| Formula | System | Theory | Remark | Result |
|---|---|---|---|---|
| InGaZnO$_4$ in the amorphous phase | Ga atom (bonded to 5 O; 2.67 Å from the defect) at interstitial H (charge -1; as a hydroxyl; nearest metals Ga at 2.5 Å, Ga at 2.7 Å, In at 2.7 Å, Zn at 2.7 Å and Ga at 2.8 Å) | r2SCAN | not checked against measurements; a learned potential made the glass; it may ionize in a larger cell; metals trap two of the electrons, and in HSE06 such forms are almost never as stable as charge +1; includes a lasting rearrangement of the glass; without the cell's charged background, about 0.2 eV higher per unit of positive charge; with the core hole its sign may differ | initial-state Ga 1s binding-energy shift (relative to its element's mean in the defect-free film) 0.30 eV; initial-state Ga 1s binding-energy shift (relative to the same atom without the defect) -0.13 eV |
| CH$_3$-functionalized a-SiO$_2$ with 4.1 Si-CH$_3$ sites per nm² | C atom (in a molecule with no bond to the surface; bonded to 2 C and 2 Co) of intact adsorbed dicobalt hexacarbonyl tert-butylacetylene, coverage 0.69 × 10¹⁴ cm⁻² | PBEsol ΔSCF on r²SCAN+rVV10 geometries | not checked against measurements; one small patch, and a learned potential made the glass | core-level C 1s binding-energy shift (relative to C bonded to 2 C and 2 Co in gaseous CCTBA) -0.98 eV |